At the GGA-PBE level, ZrTaC2 [P2/m] shows a density of 10.23 g/cm3, an average nearest-neighbor distance of 2.268 angstrom, a unit-cell edge length a of 5.617 angstrom, a unit-cell edge length b of 3.238 angstrom, a unit-cell edge length c of 7.928 angstrom and a conventional-cell β of 90.13 deg.
At the PET-OMat-S (machine-learned potential) level, fluorite-type CoSi2 [Fm-3m] (at 15 GPa) shows a frequency of the lowest Γ-point optical mode (negative values denote imaginary frequencies) of 362.4 cm^-1.